First-principles data

DFT-PBEsol gives the (010) surface of monoclinic CuGe2P3 in Cc (17.0 Å thick) (remark: doubtful) a work function of 4.81 eV.
DFT-PBEsol gives substitutional P on the Si site (P_Si) (site 2 of 3) in tetragonal ordered Ge0.125Si0.875 in I-42m (site fraction 1/28) a substitution energy of 0.13 eV.
DFT-PBEsol gives substitutional Pd on the Ni site (Pd_Ni) (site 1 of 3) in rhombohedral Mg3Ni5O8 in R-3m (site fraction 1/10) (remark: not the ground state; doubtful: the moment doesn't fit the electron count, so bands are partly filled on this k-mesh) a density of states within about 0.4 eV of the Fermi level of 0.164 states/eV per atom, a spin polarisation near the Fermi level of -21.60 %, a net spin moment of the cell of 15.73 μB and a largest spin moment on one atom of 1.558 μB.
SevenNet-0 (machine-learned potential) predicts that a neutral Si-site vacancy (V_Si) in tetragonal Sr5Si2Bi in I4/mcm (32-atom cell, chemical potentials of the pure elements) has a defect formation energy of 1.21 eV.
DFT-PBEsol predicts that monoclinic HfZr2MoC4 in C2/m has an energy of formation of -0.73 eV per atom.
HSE06+D3(BJ) gives an ultrathin sheet of trigonal Pd2Te2SeS in P3m1 (layer count 1) a density of states within about 0.2 eV of the Fermi level of 0.260 states/eV per atom.
PBEsol+DMFT predicts that a (10-10)-oriented slab of FeGa2Al6 (≈12-Å-thick layer with the outermost Al substituted by Tl, indices in the ordered crystal's lattice basis) has a largest lasting moment of a d shell in the paramagnet of 0.410 μB, a largest instantaneous moment of a d shell of 1.675 μB and a mass enhancement of the quasiparticles of 1.318.
DFT-HSE06 gives a neutral Se-site vacancy (V_Se) (site 6 of 6) in trigonal Cd5ZnSe6 in P3m1 (supercell size: 36 atoms) a computed widest gap near the Fermi level of 1.457 eV and a computed gap between filled and empty levels of 1.457 eV.